{"compound": "BaPd3Sn2", "space_group": "#183", "method": "r²SCAN", "electrons per atom (filled shells, Sn 5p)": 2.9, "band centre from the Fermi level (filled shells, Sn 5p) [eV]": -3.38}
{"compound": "Sc3InS", "space_group": "#62", "method": "r²SCAN", "electrons per atom (filled shells, Sc 3d)": 1.9, "band centre from the Fermi level (filled shells, Sc 3d) [eV]": -1.91, "electrons per atom (filled shells, In 5s)": 1.3, "band centre from the Fermi level (filled shells, In 5s) [eV]": -5.82, "electrons per atom (filled shells, In 5p)": 2.8, "band centre from the Fermi level (filled shells, In 5p) [eV]": -1.85}
{"compound": "In2USnCl8", "space_group": "#2", "method": "r²SCAN+rVV10", "electrons per atom (filled shells, In 5s)": 1.9, "band centre from the valence band top (filled shells, In 5s) [eV]": -2.36, "electrons per atom (filled shells, In 5p)": 0.8, "electrons per atom (filled shells, U 6d)": 2.1, "electrons per atom (filled shells, U 5f)": 2.8, "band centre from the valence band top (filled shells, U 5f) [eV]": -0.87}
{"compound": "RaGdAuSe3", "space_group": "#63", "method": "r²SCAN+rVV10", "electrons per atom (filled shells, Gd 5d)": 1.9, "electrons per atom (filled shells, Gd 4f)": 7.1, "band centre from the valence band top (filled shells, Gd 4f) [eV]": -5.06, "electrons per atom (filled shells, Au 5d)": 9.7, "band centre from the valence band top (filled shells, Au 5d) [eV]": -3.79, "electrons per atom (filled shells, Se 4p)": 4.9}
{"compound": "Sr2Cu2SbP", "space_group": "P-6m2", "method": "r²SCAN", "electrons per atom (filled shells, Cu 3d)": 9.8, "band centre from the Fermi level (filled shells, Cu 3d) [eV]": -3.57, "electrons per atom (filled shells, Sb 5s)": 1.7, "band centre from the Fermi level (filled shells, Sb 5s) [eV]": -10.14, "electrons per atom (filled shells, Sb 5p)": 4.7, "band centre from the Fermi level (filled shells, Sb 5p) [eV]": -3.12}
{"compound": "Na2Fe(PO4)F", "space_group": "Pbcn", "method": "r²SCAN+U", "electrons per atom (filled shells, Fe 3d)": 6.2, "band centre from the valence band top (filled shells, Fe 3d) [eV]": -3.46, "electrons per atom (filled shells, P 3p)": 1.1, "band centre from the valence band top (filled shells, P 3p) [eV]": -6.57, "electrons per atom (filled shells, O 2p)": 5.1, "band centre from the valence band top (filled shells, O 2p) [eV]": -4.37}
{"compound": "Ag3SAt", "space_group": "P21", "method": "r²SCAN+rVV10", "electrons per atom (filled shells, Ag 4d)": 9.8, "band centre from the valence band top (filled shells, Ag 4d) [eV]": -3.92, "electrons per atom (filled shells, S 3p)": 4.9, "band centre from the valence band top (filled shells, S 3p) [eV]": -3.55, "electrons per atom (filled shells, At 6p)": 5.4, "band centre from the valence band top (filled shells, At 6p) [eV]": -2.52}
{"compound": "Zr2PdPtSn2", "space_group": "#6", "method": "r²SCAN", "electrons per atom (filled shells, Sn 5s)": 1.4, "band centre from the valence band top (filled shells, Sn 5s) [eV]": -7.57, "electrons per atom (filled shells, Sn 5p)": 3.1, "band centre from the valence band top (filled shells, Sn 5p) [eV]": -2.50}